According to optB88-vdW//rev-vdW-DF2, Mo(110): N2* → 2 N* (remark: not checked against measurements) has a reaction energy with each species adsorbed separately of -2.07 eV.
At the HSE06-D3(BJ)//r2SCAN+rVV10 level, the reaction O-H* + Si(OH)(OtBu)3 → O-Si(OH)(OtBu)2* + tBuOH (Si(OH)(OtBu)3 = tris(tert-butoxy)(hydroxy)silane) on methyl-functionalized amorphous SiO2 (model of SiOCH) with 2.8 Si-CH3/nm² and 1.4 OH/nm² (1.45 nm² cell) (remark: not checked against measurements; one patch of a glass that a learned potential made; the slab may have a lower form) shows an E(adsorbed products) − E(separated reactants) of -1.22 eV, a reaction energy between isolated reactants and isolated products of -0.67 eV, a ΔE_rxn (separated reactants → separated products, surface annealed) of -0.87 eV and an energy required to desorb the gaseous product of 0.54 eV.
According to optB88-vdW//r2SCAN+rVV10, the reaction [C6H17N2Si]* + HfCl4 → Cl* + [C6H17N2Si]HfCl3* at a full inhibitor layer of bis(dimethylamino)dimethylsilane (bound by SiMe2(NMe2)2 → SiC6H17N2* + ½ H2; 1.9 per nm²) on pristine Ru(0001) (1.57 nm² cell) (remark: not checked against measurements) has an E(adsorbed products) − E(separated reactants) of -0.75 eV.
According to rev-vdW-DF2//r2SCAN+rVV10, the reaction [CH3S]* + MoCl5 → Cl* + [CH3S]MoCl4* at a full inhibitor layer of methanethiol (bound by MeSH → CH3S* + ½ H2; 6.2 per nm²), less one molecule per cell, on TiN (100), bare (1.78 nm² cell) (remark: not checked against measurements) has a reaction energy between isolated reactants and isolated products of -0.45 eV.
According to RPBE//rev-vdW-DF2, CH2N* → HCN* + H* on Rh(111) (remark: not checked against measurements) has a reaction energy with each species adsorbed separately of 0.16 eV.
According to rev-vdW-DF2, H atom transfer from adsorbed CH2CHC to the Al-terminated Al3Ta(110) surface, leaving CHCHC* (remark: not checked against measurements) has a reaction energy with each species adsorbed separately of 0.30 eV.